First-principles data

compound, system, method, remark, result
clean Si(100)-p(2×2) surface with asymmetric dimers, "Br atom (in Br3Ti; bonded to Ti) of reacted TiBr4 (split into Br3Ti (on Si) and Br (on Si)), θ = 0.85 nm⁻²", HSE06 ΔSCF on r²SCAN+rVV10 geometries, "its lab check passed, but had no case like this; other products may be lower; less sure, as electrons probably drifted into a level that the hole pulls down", "core-level Br 3d5/2 binding energy (from the vacuum level of the adsorbate-free surface, calibrated to one measured line) 74.04 eV"
amorphous Al2O3 surface bearing 7.2 OH groups per nm², "reaction O-H* + AlMe3 → O-AlMe2* + CH4 (AlMe3 = trimethylaluminium) at a full inhibitor layer of aniline (bound by aniline + OH* → C6H6N* + H2O; 4.5 per nm²), 10 Pa gas pressure, 1.11 nm² cell", transition-state theory on optB88-vdW//r²SCAN+rVV10, not checked against measurements; one patch of a glass that a learned potential made; the slab has a lower form; with estimated vibrations, "log10 of the net rate per site in s⁻¹, ignoring competing reactions (150 °C) -10.9; log10 of the net rate per site in s⁻¹, ignoring competing reactions (250 °C) -9.5; log10 of the net rate per site in s⁻¹, ignoring competing reactions (350 °C) -8.5"